Computed values

PET-OMat-S (machine-learned potential) gives ordered ZnSe0.125Te0.875 (No. 25) a formation energy of -0.50 eV atom⁻¹.

AM05 gives Li8S3O (No. 221) a formation energy of -1.33 eV atom⁻¹.

mBEEF predicts that Ba8SbAs3H4 (I4mm) (remark: doubtful: it includes the strain energy of another functional's geometry) has a formation energy of -1.00 eV atom⁻¹.

MACE-MPA-0 (machine-learned potential) predicts that Fe3CoNi12 (No. 123) has a formation energy of -0.06 eV atom⁻¹.